DFT results

Q: What does rev-vdW-DF2 give for monoclinic Nb$_{2}$Se$_{9}$ (#15)?
A: The formation energy is -0.50 eV per atom.

Experimentally, Mn3Pd5 (orthorhombic, Cmmm) has an ordered moment of 4.2 μB (powder, for Mn, one of two inequivalent Mn sites, neutron diffraction).
Task: estimate the DFT-PBEsol result for monoclinic Mn$_{3}$Pd$_{5}$ (#10).
Answer: density of states within about 0.4 eV of the Fermi level 0.544 states/eV per atom and largest spin moment on one atom 3.817 μB

Q: What does LAK give for AlB2-type NbB$_{2}$?
A: The volume is 9.5 Å³ per atom.

Q: What does DFT-PBEsol give for rhombohedral IrCo$_{2}$Ni$_{2}$Al$_{5}$ (#160)?
A: The density is 7.792 g/cm³, the mean distance to the nearest neighbour is 2.457 Å, the lattice constant a is 4.077 Å, the lattice constant c is 24.97 Å and the mean distance from the Ir site to its 8 nearest neighbours is 2.528 Å.

Q: What does EAM (force field) give for orthorhombic Cu$_{7}$PtAu (#44) (biaxially strained by +2.4% in the (100) plane)?
A: The volume is 12.9 Å³ per atom.

Task: estimate the DFT (LDA) result for tetragonal BaAgZn$_{6}$ (#123).
Answer: volume 18.6 Å³ per atom

Measurements on unstrained Nb2CS2 (MXene) find a band gap of 0 eV (a metal, no gap).
Task: estimate the PBEsol+DMFT result for Nb2CS2 (R-3m) (-0.8% uniaxial strain along [11-20]).
Answer: calculated band gap 0.00 eV

Q: What does BEEF-vdW give for orthorhombic Zr$_{2}$CoRh (#65)?
A: The formation energy is -0.52 eV per atom.

Task: estimate the PET-OMat-S (machine-learned potential) result for TaNbPt3 (P4mm).
Answer: shear modulus (Hill average) 73.01 GPa, Young's modulus (Hill average) 197.7 GPa, elastic constant C11 275.4 GPa, elastic constant C12 239.6 GPa, elastic constant C13 155.4 GPa and elastic constant C33 374.3 GPa

Q: What does PET-OMAD-S (machine-learned potential) give for tetragonal Hf$_{2}$WPt (#123)?
A: The formation energy is -0.54 eV per atom.

Q: What does GFN1-xTB (tight binding) give for rhombohedral ordered Ga$_{0.2}$Al$_{0.8}$P$_{0.2}$As$_{0.8}$ (#160) (+1.12% shear deformation between [1$\bar{1}$00] and [11$\bar{2}$0])?
A: The energy relative to the unstrained cell is 0.294 meV/atom and the shear stress is 0.378 GPa.

Q: What does r²SCAN+D4 give for LuF3 (Pm-3m) (-1.2% uniaxial strain along [001])?
A: The calculated smallest direct gap is 6.563 eV.